Simulation summary

Calculations on L10 CdPt with r2SCAN yield a ρ of 15.01 g/cm3, a signed distance to the hull of all other phases (positive above) of -56 meV atom⁻¹, an atomization energy per atom of 3.78 eV per atom and a DOS(EF) of 0.26 per eV per atom.
With r2SCAN, we obtain for MgKAs [P4/nmm] a ρ of 2.87 g/cm3, a signed distance to the hull of all other phases (positive above) of -123 meV atom⁻¹ and an atomization energy per atom of 2.66 eV per atom.
Calculations on ThGe [Fm-3m] with r2SCAN+rVV10 yield a ρ of 9.04 g/cm3, a signed distance to the hull of all other phases (positive above) of -134 meV atom⁻¹, an atomization energy per atom of 6.11 eV per atom and a DOS(EF) of 0.24 per eV per atom. As measured, ThGe (Fm-3m) has a density of 9.17 g/cm³ (NaCl type, X-ray).
Calculations on InMg2AgS4 [Pmn21] with r2SCAN yield a ρ of 3.51 g/cm3, a signed distance to the hull of all other phases (positive above) of 14 meV atom⁻¹ and an atomization energy per atom of 3.68 eV per atom.
Calculations on Rb2SiF6 [Fm-3m] with r2SCAN yield a ρ of 3.50 g/cm3, a signed distance to the hull of all other phases (positive above) of -85 meV atom⁻¹ and an atomization energy per atom of 4.69 eV per atom. Experimentally, it has a density of 3.332 g/cm³ (293 K).
With r2SCAN, we obtain for Hg2CeCa [Fm-3m] a ρ of 8.81 g/cm3, an atomization energy per atom of 2.29 eV per atom and a DOS(EF) of 1.09 per eV per atom.
Calculations on TaKF6 [Fm-3m] with PBEsol yield a ρ of 2.94 g/cm3.
With r2SCAN, we obtain for L11 CoPt [R-3m] a ρ of 15.75 g/cm3, a signed distance to the hull of all other phases (positive above) of 89 meV atom⁻¹, an atomization energy per atom of 5.23 eV per atom and a DOS(EF) of 0.88 per eV per atom. Experiment gives CoPt (phase not stated) a density of 15.74 g/cm³ (annealed, partially ordered).
With r2SCAN, we obtain for LiAlSi [F-43m] a ρ of 1.99 g/cm3, a signed distance to the hull of all other phases (positive above) of -102 meV atom⁻¹ and an atomization energy per atom of 3.53 eV per atom.